Computed values

MnCu$_{4}$Si$_{2}$S$_{7}$ (No. 5) / r²SCAN and PBEsol+U / elastic constant (C44): 45.6 GPa / elastic constant (C55): 29.4 GPa / elastic constant (C66): 48.0 GPa / elastic constant (C15): -13.1 GPa / elastic constant (C25): -3.3 GPa / elastic constant (C35): 9.7 GPa
Ca2ZnSb2 (Cmc21) / r²SCAN+rVV10 and r²SCAN / elastic constant (C11): 106 GPa / elastic constant (C12): 35.4 GPa / elastic constant (C13): 29.8 GPa / elastic constant (C22): 78.8 GPa / elastic constant (C23): 26.6 GPa / elastic constant (C33): 36.6 GPa